| Compound | Symmetry | Theory | Remark | Result | experiment |
|---|---|---|---|---|---|
| BaMgAl2Sn | Imm2 | r2SCAN | - | volume per atom 26.5 A^3/atom | - |
| Mg6Ge2Si | #71 | r2SCAN | - | average Bader volume of Mg 7.2 Å3; average Bader volume of Ge 49.7 Å3; average Bader volume of Si 49.8 Å3 | - |
| YMgRh2 | P4/mmm | r2SCAN | - | principal EFG component Vzz at the Rh site -7.52 ×10²¹ V/m²; ηQ(Rh) 0.70 | - |
| Li2Fe(CO3)2 | #14 | r²SCAN+U | - | volume per atom 12.9 A^3/atom | - |
| NaBaTbCl6 | #163 | r²SCAN+rVV10 | - | electron mass m* in the basal (ab) plane 2.8 m_0; electron effective mass me* along the c direction 4.2 m_0 | - |
| Mg3Si2 | P43212 | r2SCAN | - | CIE 1976 lightness 84; a* coordinate in CIELAB color space -1; CIELAB b* -1; C* 2 | - |
| CuCl2·2H2O | Pmna | r²SCAN+rVV10 | - | formation energy -0.98 eV per atom | formation enthalpy = -821 kJ/mol for CuCl2(H2O)2 (298 K) |
| Ba3Ti2NbO9 | #164 | r²SCAN+U | - | shear modulus μ 107 GPa; Young's modulus 266 GPa; Poisson ratio 0.24; D_calc 6.27 g/cm^3; inverse volume compressibility 172 GPa; universal elastic anisotropy index 0.02 | - |
| Mg2ZnCl6 | #162 | r²SCAN+rVV10 shifted to the HSE06 gap | - | long-wavelength refractive index 1.76; ε∞ 3.09; index of refraction n for 589 nm light 1.78; optical anisotropy Δn in the long-wavelength limit 0.031; birefringence at a wavelength of 589 nm 0.033; Abbe number Vd 49 | - |
| Ba2PtAu6Bi | #12 | r2SCAN | - | unsigned quadrupole coupling constant (QCC) of Bi 593 MHz; highest-frequency Bi NQR line 93.6 MHz | - |
| MgNb4Pt5 | #123 | r2SCAN | metallic, and in good metals electrons carry most of the heat | bulk/shear modulus ratio 1.90; longitudinal speed of sound 5.10 km s⁻¹; speed of sound (transverse waves) 2.84 km s⁻¹; vm 3.16 km s⁻¹; Debye temperature θD 373 K; κph,min 0.94 W/(m·K) | - |
| La2BiSb | #166 | r²SCAN+rVV10 | - | density of states at the Fermi energy 0.078 per eV per atom | - |
| C4H7LiO2 | #14 | r²SCAN+rVV10 | - | bulk/shear modulus ratio 2.00; longitudinal speed of sound 4.17 km s⁻¹; speed of sound (transverse waves) 2.29 km s⁻¹; vm 2.55 km s⁻¹; Debye temperature θD 369 K; κph,min 1.2 W/(m·K) | - |
| Na2MgZnF6 | #14 | r2SCAN | - | formation energy -3.14 eV per atom | - |
| Zr3Rh2Ga4 | #174 | r2SCAN | - | ε2 at 0.5 eV excluding the intraband (Drude) term 37; ε2 at 0.75 eV excluding the intraband (Drude) term 36; ε2 at 1 eV excluding the intraband (Drude) term 33; ε2 at 1.25 eV excluding the intraband (Drude) term 36; ε2 at 1.5 eV excluding the intraband (Drude) term 31; ε2 at 2 eV excluding the intraband (Drude) term 27 | - |
| ScCu2Ga | #194 | r2SCAN | - | σ_abs/V for a small spherical nanoparticle in water at λ = 400–700 nm 16 μm²/μm³; σ_abs/V for a small spherical nanoparticle in water at λ = 700–1350 nm 8.9 μm²/μm³ | - |
| CuZn3W4O16 | #3 | r2SCAN | - | nearest-neighbour W–O distance 1.79 Å; nearest-neighbour Cu–O distance 1.96 Å; nearest-neighbour Zn–O distance 2.02 Å | - |
| CoPt3 | #47 | r2SCAN | - | free-carrier plasma energy without interband screening 6.21 eV; smallest principal value of unscreened ħω_p 5.10 eV; plasmonic quality factor −ε1/ε2 at 633 nm 0.58; solar absorptance of an opaque sample 27 %; visible light transmittance of a 10 nm film 16 %; hyperbolic bandwidth 0.00 eV | - |
| Ba2Zr3S8 | #12 | GW (G0W0 from r²SCAN) | - | theoretical min. direct gap 2.92 eV; Z_VBM 0.75; quasiparticle renormalization factor Z at the CBM 0.77; theoretical electronic band gap Eg with SOC included 2.73 eV; theoretical smallest direct gap including spin–orbit coupling (SOC) 2.91 eV | - |
| MgMn2Se3 | #71 | r2SCAN | - | B0 70 GPa | - |
| SnTaNbO6 | #163 | r2SCAN | - | electron mass m* in the basal (ab) plane 1.4 m_0; electron effective mass me* along the c direction 0.99 m_0 | - |
| Ba2Rh3Sn | R-3m | r2SCAN | - | principal EFG component Vzz at the Ba site 5.34 ×10²¹ V/m²; ηQ(Ba) 0.00; unsigned quadrupole coupling constant (QCC) of Ba 30.5 MHz; highest-frequency Ba NQR line 15.2 MHz; principal EFG component Vzz at the Rh site -6.23 ×10²¹ V/m²; ηQ(Rh) 0.85 | - |
| C32H32Br2N4Pd | #2 | r²SCAN+rVV10 | - | splitting of the top two valence bands 0.17 eV | - |
| C11H12N4 | C2/c | r²SCAN+rVV10 | - | hole effective mass along b 2.9 m_0; hole mass 4° off the ab-plane normal 4.7 m_0; effective mass of holes at 4° to the a-axis 21 m_0 | - |
| Sc5Sn | #65 | r2SCAN | - | 450 nm reflectance 43 %; 550 nm reflectance 47 %; 633 nm reflectance 51 %; 650 nm reflectance 52 % | - |
| YScMo2C3 | Cm | r2SCAN | - | stiffness matrix element C11 337 GPa; stiffness matrix element C12 108 GPa; stiffness matrix element C13 108 GPa; stiffness matrix element C22 307 GPa; stiffness matrix element C23 92.4 GPa; stiffness matrix element C33 280 GPa | - |
| Na10YbSn12 | #217 | r2SCAN | - | Sn–Sn nearest-neighbor distance 2.87 Å; nearest-neighbour Na–Sn distance 3.22 Å; nearest-neighbour Yb–Sn distance 3.43 Å | - |
| Rb3Zn2MnF9 | #164 | r²SCAN+U | - | unsigned quadrupole coupling constant (QCC) of Mn 1.32 MHz; highest-frequency Mn NQR line 0.397 MHz | - |
| Sc3Cu7Zn2 | #166 | r2SCAN | - | maximum ρλ over the transport axes 12.9 ×10⁻¹⁶ Ω m² | - |
| Sc3HfFe8 | #160 | r2SCAN | - | density of states at the Fermi energy 0.28 per eV per atom | - |
| Mg2Rh5BeB2 | P4/mbm | r2SCAN | - | shear modulus μ 97.3 GPa; Young's modulus 251 GPa; Poisson ratio 0.29; D_calc 8.23 g/cm^3; inverse volume compressibility 199 GPa; universal elastic anisotropy index 0.31 | - |
| Tl2CeSmS4 | #10 | r²SCAN+rVV10 | - | M_tot (excl. Sm 4f) 1 μB per formula unit; net magnetisation with the 4f moments on Sm omitted 0.053 T | - |